Task: estimate the r²SCAN on r²SCAN+rVV10 geometries result for a C atom (in a molecule with no bond to the surface; bonded to 2 H, C and Si) of intact adsorbed Si(nPr)(OMe)3 on CH3-terminated amorphous SiO2 (4.1 Si-CH3 nm⁻²) (coverage 0.69 per nm²) (remark: one small patch, and a learned potential made the glass).
Answer: initial-state Bader charge of C (no core hole) -0.73 e, final-state Bader charge of C, including the core-hole charge -1.41 e and screening electrons gained by the adsorbate with the core hole (Bader count, which overstates charge transfer) 0.04